Simulation summary

Crystal; Symmetry; Functional; Remark; Compression modulus [GPa]
CaPdCuP2; I-4m2; PET-OMat-S (machine-learned potential); -; 99
LaAuOS; Cmme; MACE-MPA-0+D3(BJ) (machine-learned potential); -; 85
FrCs3Br4Cl4; Amm2; r²SCAN; -; 9
NbRuIr; P63/mmc; MACE-MPA-0 (machine-learned potential); -; 313
Ir2CoAl3; P4/mmm; PET-OMat-S (machine-learned potential); -; 209
HfNiGe2; P4/nmm; GGA-PBEsol; -; 139
LaSc2Al3; P4/mmm; PET-OMat-S (machine-learned potential); -; 66
Zr2AlSi2; Immm; GGA-PBEsol; -; 141
Pb7HgTe8; Pmmm; PET-OMAD-S (machine-learned potential); -; 42
NbRuAs; F-43m; LDA; -; 212
Th2P2Se; P-3m1; LDA+SOC; -; 94
ZnSiN2 (zinc silicon nitride); R-3m; PET-OMat-S (machine-learned potential); -; 220
MgSnF6 (magnesium hexafluorostannate); Fm-3m; GGA-PBEsol; -; 76
VMoIr6; Fm-3m; GGA-PBEsol; -; 364
Zr4AgAl3; I4/mmm; PET-OMat-S (machine-learned potential); -; 98
BaSe2Te; Cc; r²SCAN; doubtful: it relaxed to a cell whose proportions differ from the given one's by over 8%; 19
Cu2InBSe4; I-4; r²SCAN; -; 75
Hf3MoC2Si2; P3m1; GGA-PBEsol; -; 190
Cu6SnGe; P-6m2; GGA-PBEsol; -; 138
MgOsO4; Pnc2; MACE-MPA-0 (machine-learned potential); -; 130
NbNiPd; I4mm; PET-OMat-S (machine-learned potential); -; 188
CoPtCu10; C2/m; GGA-PBEsol; -; 180
BeZn4Te5; R3m; PET-OMAD-S (machine-learned potential); -; 50
Cu2SiSTeSe; P21; PET-MAD-S 1.6 (machine-learned potential); -; 67